First-principles data

r2SCAN meta-GGA run on monoclinic CsClF₂ [C2/m, #12] (remark: without LO-TO splitting) finished: highest optical phonon frequency at Γ = 453 cm-1
GGA-PBEsol run on tetragonal In₄AlAs₅ [I-4m2, #119] (remark: without LO-TO splitting) finished: highest optical phonon frequency at Γ = 338 cm-1